DFT results

orthorhombic MgZn₂Te₃ (Cmc2₁), neutral Te vacancy (site 3 of 3), supercell of 24 atoms by r2SCAN+D3(BJ)-ATM => calculated max. energy gap near E_F 1.377 eV, calculated energy gap between occupied and unoccupied states 1.377 eV